Simulation summary

compound	space group	case	functional	remark	result
ZrTiN2	P4mm	neutral N vacancy (site 4 of 6), 48-atom cell	HISS	-	D(E) averaged from about 0.4 eV below to about 0.4 eV above EF 0.331 states/eV per atom
Ta5Si3	Fmmm	In atom occupying a Ta lattice site (11-fold site), 1/20 substitution	HSE06	-	D(E) averaged from about 0.4 eV below to about 0.4 eV above EF 0.278 states/eV per atom
beta1-Cu3Al	-	-	r2SCAN+SOC	-	D(E) averaged from about 0.4 eV below to about 0.4 eV above EF 0.257 states/eV per atom
Hf2Fe2IrRhAlIn	I212121	-	TPSS	-	D(E) averaged from about 0.4 eV below to about 0.4 eV above EF 0.291 states/eV per atom
In3Te4	R-3m	Mg atom occupying an In lattice site (site 2 of 2), 1/12 substitution	GAM	doubtful	D(E) averaged from about 0.4 eV below to about 0.4 eV above EF 0.234 states/eV per atom
C11b Cr2Al	I4/mmm	Mo substituting for Cr, 5.56% Mo	PBEsol	-	D(E) averaged from about 0.4 eV below to about 0.4 eV above EF 0.775 states/eV per atom
ZrAgZnSn	Pmmm	Ge atom occupying a Sn lattice site, 1/8 substitution	r2SCAN+rVV10	-	D(E) averaged from about 0.4 eV below to about 0.4 eV above EF 0.329 states/eV per atom
A15 Ti3Pt	-	Ga atom occupying a Ti lattice site, 1/24 substitution	MS1	-	D(E) averaged from about 0.4 eV below to about 0.4 eV above EF 1.097 states/eV per atom
La9AlSn2	P4/mmm	Bi atom occupying a Sn lattice site, 1/4 substitution	r²SCAN	-	D(E) averaged from about 0.4 eV below to about 0.4 eV above EF 1.166 states/eV per atom
V6GaN	R-3	-	EV93	-	D(E) averaged from about 0.4 eV below to about 0.4 eV above EF 0.939 states/eV per atom
TaNbCo3Al3	P4mm	-	HSE06	-	D(E) averaged from about 0.4 eV below to about 0.4 eV above EF 0.403 states/eV per atom; spin polarization near EF -1.90 %; highest spin moment of any atom 2.047 μB
TaW8	I4/mmm	neutral Ta-on-W antisite (next to 8 W), 27-atom cell	PBEsol	doubtful	D(E) averaged from about 0.4 eV below to about 0.4 eV above EF 0.439 states/eV per atom